Computed values

| Compound | System | Functional | Remark | Result |
|---|---|---|---|---|
| the reaction CH3C(O)2CHC(CH3)O* → acac* + O* on Ru(10-11) | acac: acetylacetonate | rev-vdW-DF2 | this method missed its lab check | activation energy from the adsorbed reactant 0.28 eV |
| AlFI₃* dissociation to AlI₃* + F* on the (110) face of the γ phase of TiAl, Al-terminated | - | r2SCAN+rVV10//rev-vdW-DF2 | the same calculation in rev-vdW-DF2 missed its lab check; the path may rise further; only an estimate, as no saddle converged; the slab's lower magnetic state isn't used; a reactant or product has no intact minimum; further bonds break past the saddle | activation energy from the adsorbed reactant 0.95 eV |
| elementary step CHCHCHCHCHCH* + * → CHCHCHCH* + C₂H₂* on Mo(110) | - | optB88-vdW//rev-vdW-DF2 | the same calculation in rev-vdW-DF2 missed its lab check | activation energy from the adsorbed reactant 0.49 eV |
| H-transfer step from adsorbed CH₃C(C)OH to the Ir(111) surface, CH₃C(C)OH* → CH₃C(C)O* + H* | - | optB88-vdW//rev-vdW-DF2 | the same calculation in rev-vdW-DF2 missed its lab check | activation energy from the adsorbed reactant 0.44 eV |
| loss of one H atom from adsorbed HCHO to the surface, forming HCO* and H*, on Si-terminated MoSi₂(112) in the tetragonal phase | - | rev-vdW-DF2 | this method missed its lab check | activation energy from the adsorbed reactant 1.14 eV; apparent activation energy relative to the gas-phase reactant -0.65 eV |
| reaction RhO(EtCp)* → RhO* + (EtCp)* on Rh(111) | - | rev-vdW-DF2 | this method missed its lab check; DFT didn't follow the whole path | activation energy from the adsorbed reactant 0.85 eV |
| reaction Al(EtCp)Cl2* → AlCl2* + (EtCp)* on Al-terminated RuAl(100) | - | RPBE//rev-vdW-DF2 | - | activation energy from the adsorbed reactant 0.82 eV; apparent activation energy relative to the gas-phase reactant -0.09 eV |
| breakup of surface-bound SiH₂Br into surface-bound SiH₂ and Br fragments on (021)-oriented, Si-terminated C49 TiSi₂ (crystal axes chosen so that a < c < b) | - | rev-vdW-DF2 | this method missed its lab check | activation energy from the adsorbed reactant 0.60 eV |
| elementary step AlClI₃* → AlClI₂* + I* at the Al/Ni-terminated (110) surface of NiAl | - | RPBE//rev-vdW-DF2 | an adsorbate has partly split; the saddle has no imaginary mode on a rigid slab; the top lies below the separated reactants or products | activation energy from the adsorbed reactant -0.01 eV |
| the reaction CH2NC* → CH2* + CN* on Al/Rh-terminated RhAl(110) | - | r2SCAN+rVV10//rev-vdW-DF2 | the same calculation in rev-vdW-DF2 missed its lab check | activation energy from the adsorbed reactant 0.68 eV |
| reaction Mo(N(CH3)2)4(NH2)* → Mo(N(CH3)2)4(NH)* + H* on Mo/N-terminated β-Mo2N(001) | - | optB88-vdW//rev-vdW-DF2 | the same calculation in rev-vdW-DF2 missed its lab check | activation energy from the adsorbed reactant 1.17 eV |